First-principles data

FeS (space group Pnma), (001) surface, 8.4 Å film by WC (remark: doubtful) → surface energy 0.91 J/m²